BaLaAu₂As₂ (space group P3̄m1) was studied in LDA, where its volume per atom equals 24 Å³ per atom.
Within r2SCAN+rVV10, La₂AgAl₇ (space group P4mm) is found to have a volume per atom of 21 Å³ per atom.